Calculated properties

r2SCAN predicts that Fe1 Si3 Y1 (space group #107) has a ratio of absorption cross-section to particle volume for a small sphere suspended in water at wavelengths of 400 to 700 nm of 12 μm²/μm³ and a ratio of absorption cross-section to particle volume for a small sphere suspended in water at wavelengths of 700 to 1350 nm of 3.8 μm²/μm³.
r2SCAN gives Mg3 Y2 (space group #123) a ratio of absorption cross-section to particle volume for a small sphere suspended in water at wavelengths of 400 to 700 nm of 21 μm²/μm³ and a ratio of absorption cross-section to particle volume for a small sphere suspended in water at wavelengths of 700 to 1350 nm of 5.2 μm²/μm³.
r2SCAN predicts that nickel(II) sulfide (space group #176) has a ratio of absorption cross-section to particle volume for a small sphere suspended in water at wavelengths of 400 to 700 nm of 37 μm²/μm³ and a ratio of absorption cross-section to particle volume for a small sphere suspended in water at wavelengths of 700 to 1350 nm of 6.4 μm²/μm³.
r2SCAN gives Ge1 Rh6 V1 (space group #123) a ratio of absorption cross-section to particle volume for a small sphere suspended in water at wavelengths of 400 to 700 nm of 7.0 μm²/μm³ and a ratio of absorption cross-section to particle volume for a small sphere suspended in water at wavelengths of 700 to 1350 nm of 1.9 μm²/μm³.
r2SCAN predicts that Au1 In3 Mg4 (space group #123) has a ratio of absorption cross-section to particle volume for a small sphere suspended in water at wavelengths of 400 to 700 nm of 8.6 μm²/μm³ and a ratio of absorption cross-section to particle volume for a small sphere suspended in water at wavelengths of 700 to 1350 nm of 1.4 μm²/μm³.
r2SCAN gives Bi2 In7 Sn3 (space group #10) a ratio of absorption cross-section to particle volume for a small sphere suspended in water at wavelengths of 400 to 700 nm of 6.2 μm²/μm³ and a ratio of absorption cross-section to particle volume for a small sphere suspended in water at wavelengths of 700 to 1350 nm of 1.4 μm²/μm³.
r2SCAN gives VMoB4 (space group Immm) a ratio of absorption cross-section to particle volume for a small sphere suspended in water at wavelengths of 400 to 700 nm of 18 μm²/μm³ and a ratio of absorption cross-section to particle volume for a small sphere suspended in water at wavelengths of 700 to 1350 nm of 2.6 μm²/μm³.
r2SCAN gives Al3 Ca2 Zn2 (space group #12) a ratio of absorption cross-section to particle volume for a small sphere suspended in water at wavelengths of 400 to 700 nm of 14 μm²/μm³ and a ratio of absorption cross-section to particle volume for a small sphere suspended in water at wavelengths of 700 to 1350 nm of 5.1 μm²/μm³.
r2SCAN predicts that Al2 Y2 Zn1 (space group #127) has a ratio of absorption cross-section to particle volume for a small sphere suspended in water at wavelengths of 400 to 700 nm of 16 μm²/μm³ and a ratio of absorption cross-section to particle volume for a small sphere suspended in water at wavelengths of 700 to 1350 nm of 5.1 μm²/μm³.
r2SCAN predicts that Al3 Au2 Pt1 Zr3 (space group #189) has a ratio of absorption cross-section to particle volume for a small sphere suspended in water at wavelengths of 400 to 700 nm of 14 μm²/μm³ and a ratio of absorption cross-section to particle volume for a small sphere suspended in water at wavelengths of 700 to 1350 nm of 4.9 μm²/μm³.
r2SCAN+rVV10 gives As1 N2 Se2 (space group #12) a ratio of absorption cross-section to particle volume for a small sphere suspended in water at wavelengths of 400 to 700 nm of 4.9 μm²/μm³ and a ratio of absorption cross-section to particle volume for a small sphere suspended in water at wavelengths of 700 to 1350 nm of 7.8 μm²/μm³.
r2SCAN+rVV10 predicts that Ge2 S1 Te2 (space group #36) has a ratio of absorption cross-section to particle volume for a small sphere suspended in water at wavelengths of 400 to 700 nm of 11 μm²/μm³ and a ratio of absorption cross-section to particle volume for a small sphere suspended in water at wavelengths of 700 to 1350 nm of 7.3 μm²/μm³.
r2SCAN gives Mn1 Zn3 Zr4 (space group #123) a ratio of absorption cross-section to particle volume for a small sphere suspended in water at wavelengths of 400 to 700 nm of 13 μm²/μm³ and a ratio of absorption cross-section to particle volume for a small sphere suspended in water at wavelengths of 700 to 1350 nm of 5.3 μm²/μm³.
r2SCAN gives Mo1 N2 Sc1 (space group #166) a ratio of absorption cross-section to particle volume for a small sphere suspended in water at wavelengths of 400 to 700 nm of 19 μm²/μm³ and a ratio of absorption cross-section to particle volume for a small sphere suspended in water at wavelengths of 700 to 1350 nm of 4.2 μm²/μm³.
r2SCAN predicts that Nb1 Pt3 Zn2 (space group #123) has a ratio of absorption cross-section to particle volume for a small sphere suspended in water at wavelengths of 400 to 700 nm of 16 μm²/μm³ and a ratio of absorption cross-section to particle volume for a small sphere suspended in water at wavelengths of 700 to 1350 nm of 4.3 μm²/μm³.
r2SCAN predicts that tungsten monohydride (space group #194) has a ratio of absorption cross-section to particle volume for a small sphere suspended in water at wavelengths of 400 to 700 nm of 9.9 μm²/μm³ and a ratio of absorption cross-section to particle volume for a small sphere suspended in water at wavelengths of 700 to 1350 nm of 5.3 μm²/μm³.
r2SCAN predicts that Cu1 Ga1 Mg1 Y1 (space group #216) has a ratio of absorption cross-section to particle volume for a small sphere suspended in water at wavelengths of 400 to 700 nm of 14 μm²/μm³ and a ratio of absorption cross-section to particle volume for a small sphere suspended in water at wavelengths of 700 to 1350 nm of 6.6 μm²/μm³.
r2SCAN gives Sc5 Sn1 Zn2 (space group #140) a ratio of absorption cross-section to particle volume for a small sphere suspended in water at wavelengths of 400 to 700 nm of 21 μm²/μm³ and a ratio of absorption cross-section to particle volume for a small sphere suspended in water at wavelengths of 700 to 1350 nm of 7.0 μm²/μm³.
r2SCAN gives Cu2 Ge2 Mg1 Sr1 (space group #164) a ratio of absorption cross-section to particle volume for a small sphere suspended in water at wavelengths of 400 to 700 nm of 16 μm²/μm³ and a ratio of absorption cross-section to particle volume for a small sphere suspended in water at wavelengths of 700 to 1350 nm of 10 μm²/μm³.
r2SCAN gives Al7 Ni16 Sc6 (space group #225) a ratio of absorption cross-section to particle volume for a small sphere suspended in water at wavelengths of 400 to 700 nm of 19 μm²/μm³ and a ratio of absorption cross-section to particle volume for a small sphere suspended in water at wavelengths of 700 to 1350 nm of 5.5 μm²/μm³.
r2SCAN predicts that LaY3Au2 (space group Pmc21) has a ratio of absorption cross-section to particle volume for a small sphere suspended in water at wavelengths of 400 to 700 nm of 22 μm²/μm³ and a ratio of absorption cross-section to particle volume for a small sphere suspended in water at wavelengths of 700 to 1350 nm of 5.3 μm²/μm³.
r2SCAN gives ScFe4Zn (space group F-43m) a ratio of absorption cross-section to particle volume for a small sphere suspended in water at wavelengths of 400 to 700 nm of 17 μm²/μm³ and a ratio of absorption cross-section to particle volume for a small sphere suspended in water at wavelengths of 700 to 1350 nm of 4.2 μm²/μm³.
r2SCAN+rVV10 gives Ba2La3S6 (space group C2/m) a ratio of absorption cross-section to particle volume for a small sphere suspended in water at wavelengths of 400 to 700 nm of 1.7 μm²/μm³ and a ratio of absorption cross-section to particle volume for a small sphere suspended in water at wavelengths of 700 to 1350 nm of 3.5 μm²/μm³.
r2SCAN predicts that Mg3 Pd1 Pt2 Sc3 (space group #189) has a ratio of absorption cross-section to particle volume for a small sphere suspended in water at wavelengths of 400 to 700 nm of 24 μm²/μm³ and a ratio of absorption cross-section to particle volume for a small sphere suspended in water at wavelengths of 700 to 1350 nm of 5.6 μm²/μm³.